Computed values

4H-SnS2, Cl atom occupying a S lattice site (site 2 of 2), site fraction 1/16; optB88-vdW (remark: doubtful: it includes the strain energy of another functional's geometry); substitution energy: -0.56 eV
monoclinic La2YLuO6(010) surface [Cm], 3.8 Å thick film; DFT (PBE); calculated smallest direct gap: 2.848 eV
rhombohedral ZrSiC2 [R3m], neutral antisite Zr on the Si sublattice, 28-atom simulation cell; DFT-LDA; calculated widest gap near the Fermi level: 0.815 eV; calculated gap between filled and empty levels: 0.815 eV
trigonal Cd3SSeTe [P3m1], biaxially strained by -1.5% in the ordered crystal's own (0001) plane; r2SCAN+D4; calculated widest gap near the Fermi level: 0.369 eV; calculated gap between filled and empty levels: 0.369 eV
tetragonal CuSnAs2(110) surface [I-42d], 4.1 Å thick film; RPBE; density of states within about 0.2 eV of the Fermi level: 0.732 states/eV per atom
trigonal HfSeTe [P3m1], 2D form, 2 ML; PBE+D3(BJ); cleavage energy: 0.48 J/m²
PbSnO2 [P4/nmm], sheet, 1 layer; revPBE+D3(BJ) (remark: doubtful); electron affinity: 1.41 eV
trigonal La3AlGa2O9 [P-3m1]; SevenNet-l3i5 (machine-learned potential); highest zone-centre vibration of the computed cell: 748.2 cm⁻¹
rhombohedral TaV2MoO6 [R3]; vdW-DF (remark: doubtful: it includes the strain energy of another functional's geometry); formation energy: -2.32 eV per atom
tetragonal SnCuO2 [P4mm], Al atom occupying a Cu lattice site, site fraction 1/8; SevenNet-0 (machine-learned potential) (remark: doubtful: it includes the strain energy of another functional's geometry); substitution energy: -3.96 eV
Mn2P2As3Cl3 [P31m], sheet, 2 layers; DFT (PBE); net magnetic moment: 0.86 μB per atom
monoclinic ordered Mg0.25Zn0.75S0.75Se0.25(010) surface [Cm], 3.9 Å thick film; DFT (PBEsol); ionization potential: 6.32 eV